According to r2SCAN+rVV10, initially bare Cu(100), after adsorbing 15.8 N per nm² (1.01 nm² cell) (remark: a rebuilt layer, which a real surface needn't reach) has a mean Bader charge (added N bonded to 5 Cu, with at least one of those over 0.6 Å above it) of -1.24 e and a mean N-Cu bond length (added N bonded to 5 Cu, with at least one of those over 0.6 Å above it) of 1.891 Å.

At the rev-vdW-DF2//r2SCAN+rVV10 level, the reaction TiBr4 → TiBr3* + Br* (opening one of the surface's Si-Si bonds) on 2×1-reconstructed Si(100) with both atoms of each dimer terminated by one H apiece (1.18 nm² cell) (remark: r2SCAN+rVV10 missed its lab check on barriers) shows an activation barrier (from the adsorbed state) of 1.30 eV and a transition-state energy (relative to the separated reactants) of 0.92 eV.

At the r2SCAN+rVV10//rev-vdW-DF2 level, the reaction CHC* → CH* + C* on Ni/Si-terminated NiSi(111) (remark: not checked against measurements; the surface itself rearranges) shows a reaction energy (each species adsorbed separately) of -0.34 eV.

At the LAK ΔSCF on r2SCAN geometries level, an O atom (neighbours Ga at 1.91 Å (which has 3 O), Ga at 1.94 Å (4 O), Zn at 2.02 Å (4 O), Zn at 2.04 Å (5 O); 2.7 Å from the defect) at interstitial H (charge -1; as H on metal; nearest metals Ga at 1.6 Å, In at 2.4 Å, Zn at 2.9 Å, Ga at 2.9 Å and Ga at 3.0 Å) in non-crystalline In–Ga–Zn oxide with [In]:[Ga]:[Zn] = 1:3:6 (remark: not checked against measurements; a learned potential made the glass; usually not the lowest form at this charge; without the cell's charged background, about 0.2 eV higher per unit of positive charge) shows a core-level O 1s binding-energy shift (relative to its element's mean in the defect-free film) of 0.79 eV.